Calculated properties

Task: estimate the r2SCAN result for a regular Sn-O bond near the interface of amorphous SiO2 on rutile SnO2(101) (0.8 Å into the rutile SnO2 from interface 1, total charge 0, reaction: Sn-O + H2 → Sn-H + H-O) (remark: one path at one site in one model; the bonds that change differ from those named; not checked against measurements).
Answer: energy of the initial state relative to the neutral site alone and H2 in the gas 1.91 eV, energy of the transition state relative to the neutral site alone and H2 in the gas 2.59 eV and energy of the final state relative to the neutral site alone and H2 in the gas 1.04 eV

Q: What does r2SCAN give for O vacancy close to the GaN(1-100)/SiO2 interface (0.7 Å into the amorphous SiO2 from interface 1, total charge 0, reaction: the O vacancy + H2 → 2 H on its cations) (remark: one path at one site in one model; an end point may not be fully relaxed; not checked against measurements)?
A: The energy of the initial state relative to the neutral site alone and H2 in the gas is 0.28 eV.

Q: What does HISS give for oxygen vacancy near the interface of silicon (001) with HfSiO4 (0.4 Å into the amorphous HfSiO4 from interface 1, the upper (001) face of Si against HfSiO4, total charge 0, reaction: the O vacancy + H2 → 2 H on its cations) (remark: one path at one site in one model; not checked against measurements)?
A: The energy of the initial state relative to the neutral site alone and H2 in the gas is 0.47 eV, the energy of the transition state relative to the neutral site alone and H2 in the gas is 1.42 eV and the energy of the final state relative to the neutral site alone and H2 in the gas is 0.22 eV.